{"formula": "LiAlW2O8", "sg": "P2, monoclinic", "xc": "r2SCAN meta-GGA", "volumetric mass density [g/cm^3]": 5.48, "energy relative to competing phases [meV atom⁻¹]": 62, "cohesive energy [eV atom⁻¹]": 6.16}
{"formula": "Lu2Te3", "sg": "Fddd", "xc": "r²SCAN+rVV10", "volumetric mass density [g/cm^3]": 7.49, "cohesive energy [eV atom⁻¹]": 4.89, "experiment": "density = 7.8 g/cm³ (orthorhombic, 298 K)"}
{"formula": "manganese aluminate spinel", "xc": "DFT (PBE)", "volumetric mass density [g/cm^3]": 4.08, "energy relative to competing phases [meV atom⁻¹]": -6, "cohesive energy [eV atom⁻¹]": 5.86, "experiment": "density = 4.04 g/cm³ (galaxite, natural mineral)"}
{"formula": "Rb2Tl7Cl9", "sg": "Amm2, orthorhombic", "xc": "r²SCAN+rVV10", "volumetric mass density [g/cm^3]": 4.94, "energy relative to competing phases [meV atom⁻¹]": 87, "cohesive energy [eV atom⁻¹]": 3.03}
{"formula": "BaMnF4", "sg": "Cmc21", "xc": "r²SCAN+U", "volumetric mass density [g/cm^3]": 4.66, "energy relative to competing phases [meV atom⁻¹]": -5, "experiment": "density = 4.72 g/cm³ (orthorhombic, direct measurement)"}
{"formula": "titanium dioxide (TiO2)", "sg": "I4/m, tetragonal", "xc": "DFT (PBE)", "volumetric mass density [g/cm^3]": 3.63, "energy relative to competing phases [meV atom⁻¹]": 38, "cohesive energy [eV atom⁻¹]": 6.86, "experiment": "density = 3.46 g/cm³ (hollandite TiO2(H)); TiO2 (rutile, P42/mnm): cohesive energy = 6.6 eV per atom"}
{"formula": "W2Ni3Be", "sg": "P63/mmc, hexagonal", "xc": "DFT (PBE)", "volumetric mass density [g/cm^3]": 12.97, "energy relative to competing phases [meV atom⁻¹]": 78, "cohesive energy [eV atom⁻¹]": 5.93, "N(EF) [per eV per atom]": 1.12}
{"formula": "Mn4FeAl8", "sg": "Immm, orthorhombic", "case": "spin polarisation off", "xc": "r2SCAN meta-GGA", "volumetric mass density [g/cm^3]": 4.99, "cohesive energy [eV atom⁻¹]": 3.58, "N(EF) [per eV per atom]": 1.38}
{"formula": "LaYNi2O6", "sg": "P21", "xc": "r2SCAN meta-GGA", "volumetric mass density [g/cm^3]": 6.68, "energy relative to competing phases [meV atom⁻¹]": 14, "cohesive energy [eV atom⁻¹]": 5.93}
{"formula": "Nb2MoB4", "sg": "Immm, orthorhombic", "xc": "r2SCAN meta-GGA", "volumetric mass density [g/cm^3]": 7.56, "energy relative to competing phases [meV atom⁻¹]": 95, "cohesive energy [eV atom⁻¹]": 6.82, "N(EF) [per eV per atom]": 0.33}
{"formula": "tungsten pentoxide (W2O5)", "sg": "C2/c, monoclinic", "xc": "r2SCAN meta-GGA", "volumetric mass density [g/cm^3]": 9.10, "energy relative to competing phases [meV atom⁻¹]": 71, "cohesive energy [eV atom⁻¹]": 6.48, "N(EF) [per eV per atom]": 0.38}
{"formula": "L10 NiPd", "sg": "P4/mmm, tetragonal", "xc": "DFT (PBE)", "volumetric mass density [g/cm^3]": 10.34, "energy relative to competing phases [meV atom⁻¹]": 30, "cohesive energy [eV atom⁻¹]": 4.20, "N(EF) [per eV per atom]": 1.74}